1. silicon atom jump along Si(0)-Si(II)-O at the interface between Si(110) and SiO2 (model H, entry 9, with Si-Si distance 2.36 Å and Si-O-Si angle 122°): r2SCAN (VASP, relaxed, arrangements: 3, mesh: 4) formation energy referenced to the atom in crystalline Si 2.81 eV